DFT results

- ordered Zn$_{0.5}$Cd$_{0.5}$S [P-4m2]: mBEEF energy of mixing ΔE$_{mix}$ (reference states: ZnS and CdS, both in space group F-43m) 20.30 meV atom⁻¹